{"compound": "GeCl4 on OH/H-terminated Si(100)-(2×1), one of each per dimer, with the OH groups all on one side of the dimer row", "system": "intact molecule, surface coverage 0.85 nm^-2", "method": "r2SCAN+rVV10", "remark": "the clean slab may have lower forms; at best metastable, as a reacted form is lower in r2SCAN+rVV10", "total Bader charge summed over the adsorbate atoms, net of nuclear charge [e]": 0.01, "change in vacuum level on adsorption [eV]": -0.01}
{"compound": "Ti(CH3NCH2)(N(CH3)2) on the N/Ti-terminated TiN(100) surface", "method": "rev-vdW-DF2", "q_Bader(ads) [e]": -0.17, "Δφ on adsorption at 1.07 nm² per adsorbate [eV]": -0.12, "highest harmonic wavenumber of the adsorbate [1/cm]": 2998}
{"compound": "Al(CH3)I adsorbed on Al-terminated Al3Ta(110)", "method": "rev-vdW-DF2", "q_Bader(ads) [e]": -0.28, "Δφ on adsorption at 1.4 nm² per adsorbate [eV]": 0.14, "highest harmonic wavenumber of the adsorbate [1/cm]": 3005}
{"compound": "Sb(OEt)3 adsorbed on α-cristobalite SiO2(101) with 4.9 single silanols per nm²", "system": "intact molecule, surface coverage 0.61 nm^-2", "method": "r2SCAN+rVV10", "total Bader charge summed over the adsorbate atoms, net of nuclear charge [e]": 0.10, "change in vacuum level on adsorption [eV]": -0.35}
{"compound": "cyclo[CCH2CH2CHCCH2CH2CH]* on Ir(111)", "method": "rev-vdW-DF2", "q_Bader(ads) [e]": -0.35, "Δφ on adsorption at 1.03 nm² per adsorbate [eV]": -1.26, "highest harmonic wavenumber of the adsorbate [1/cm]": 2965}
{"compound": "NH adsorbed on Rh(111) precovered with 4.0 C per nm²", "system": "1.01 nm² cell", "method": "rev-vdW-DF2", "remark": "the layer rearranges into a higher form than its reference, and a lower one may exist", "q_Bader(ads) [e]": -0.46, "ΔWF on adsorption [eV]": -0.33, "highest harmonic wavenumber of the adsorbate [1/cm]": 3358}
{"compound": "CH3C(N)NC(CH2)CH2 on Ni-terminated δ-Ni2Si(100), indexed with b < a < c", "method": "rev-vdW-DF2", "q_Bader(ads) [e]": -1.25, "Δφ on adsorption at 1.05 nm² per adsorbate [eV]": -0.20, "highest harmonic wavenumber of the adsorbate [1/cm]": 3079}
{"compound": "NH on the (0001) surface of ruthenium", "method": "rev-vdW-DF2", "q_Bader(ads) [e]": -0.64, "Δφ on adsorption at 1.02 nm² per adsorbate [eV]": -0.31, "highest harmonic wavenumber of the adsorbate [1/cm]": 3351}
{"compound": "HCl adsorbed on Cu(100), with half a layer of Cl in fourfold hollows (c(2×2))", "system": "intact molecule, surface coverage 0.99 nm^-2", "method": "r2SCAN+rVV10", "total Bader charge summed over the adsorbate atoms, net of nuclear charge [e]": -0.01, "adsorbate-induced work-function shift, Δφ [eV]": 0.30}
{"compound": "O2(ads) on surface-fluorinated monoclinic-phase ZrO2(-111) with 18.0 F per 100 Å²", "system": "intact molecule, surface coverage 0.75 nm^-2", "method": "r2SCAN+rVV10", "remark": "the surface is metastable, as it has a lower form", "total Bader charge summed over the adsorbate atoms, net of nuclear charge [e]": 0.01, "change in vacuum level on adsorption [eV]": -0.11, "absolute Hirshfeld spin moment of the adsorbate [μ_B]": 1.97}
{"compound": "CCCCC on the (110) surface of molybdenum", "method": "rev-vdW-DF2", "q_Bader(ads) [e]": -2.75, "Δφ on adsorption at 1.12 nm² per adsorbate [eV]": 0.16, "highest harmonic wavenumber of the adsorbate [1/cm]": 1345}
{"compound": "CHCHCHCH(ads) on hex. MoSi2(10-11) (Si-term.)", "method": "rev-vdW-DF2", "q_Bader(ads) [e]": -2.56, "Δφ on adsorption at 1.07 nm² per adsorbate [eV]": -0.61, "highest harmonic wavenumber of the adsorbate [1/cm]": 3010}
{"compound": "CH on Si-terminated CoSi2(111) with 16.1 preadsorbed Si atoms per nm²", "system": "1.12 nm² surface supercell", "method": "rev-vdW-DF2", "q_Bader(ads) [e]": -1.89, "ΔWF on adsorption [eV]": -0.27, "highest harmonic wavenumber of the adsorbate [1/cm]": 2997}
{"compound": "ClF3 on the OH/H-terminated Si0.5Ge0.5(100) surface (OH on each dimer's Si, H on its Ge, on alternate sides of the row)", "system": "intact molecule, surface coverage 0.82 nm^-2", "method": "r2SCAN+rVV10", "remark": "one random arrangement of the alloy; at best metastable, as a reacted form is lower in r2SCAN+rVV10", "total Bader charge summed over the adsorbate atoms, net of nuclear charge [e]": -0.52, "change in vacuum level on adsorption [eV]": 1.25}
{"compound": "RuCl(CO)3 adsorbed on Al-terminated RuAl(100)", "method": "rev-vdW-DF2", "remark": "some starts fell apart, so it may be short-lived", "q_Bader(ads) [e]": -3.12, "Δφ on adsorption at 1.07 nm² per adsorbate [eV]": 1.21, "highest harmonic wavenumber of the adsorbate [1/cm]": 2007}
{"compound": "CH3NH adsorbed on Si-terminated PtSi(011) (axes b < a < c)", "method": "rev-vdW-DF2", "q_Bader(ads) [e]": -0.68, "Δφ on adsorption at 1.58 nm² per adsorbate [eV]": -0.35, "highest harmonic wavenumber of the adsorbate [1/cm]": 3446}